[r2SCAN] Ni₄GeSi(210) surface [No. 11], nonmagnetic calculation: E_vac − E_F = 4.95 eV
[r2SCAN] Hf₉Hg₅C₈ [No. 164]: mass density = 12.81 g/cm³, energy relative to the most stable decomposition products = 18 meV atom⁻¹, cohesive energy E_c = 6.29 eV/atom, electronic density of states at the Fermi level N(E_F) = 0.36 per eV per atom
[r2SCAN+rVV10] GdBi11Ge12Te36 [P321]: atomic volume = 34.1 Å³/atom
[r2SCAN] Ni2CuZn [P4/mmm]: bulk elastic modulus = 179 GPa
[r2SCAN] K2OsO4 [I4/mmm], (001) surface: surface energy γ = 0.21 J/m²
[HSE06] BaSb2Te4 [Pnma]: theoretical band gap E_g = 0.81 eV
[r2SCAN] NaLi₄Mg₄Zn₅BeAl₅Te₂₀ [No. 82]: bulk elastic modulus = 37 GPa
[r2SCAN] TiVC₂ [No. 141]: atomic volume = 9.5 Å³/atom
[the study of doping limits (r2SCAN+rVV10, against HSE06's band edges)] CaTe [P63/mmc]: CBM energy minus n-type Fermi-level pinning energy = -0.60 eV, lowest Fermi level attainable by p-type doping, referenced to the VBM = -0.05 eV, larger of the doping-limit offsets E_C − E_lim(n) and E_lim(p) − E_V = -0.05 eV
[r2SCAN] MgAl₂O₄ (magnesium aluminium oxide) [No. 13], (001)-oriented surface: surface energy γ = 1.84 J/m²; vs experimental value: MgAl2O4 (spinel, Fd-3m): mean surface energy 1.8 J/m² (surface enthalpy, derived indirectly, oxide melt solution calorimetry)
[HSE06] Tl3ScIn2Se6 [P-3m1]: theoretical smallest direct gap = 1.46 eV, theoretical band gap with SOC = 0.65 eV
[r2SCAN] SrCa₃Lu₈O₁₆ [No. 26]: bulk elastic modulus = 129 GPa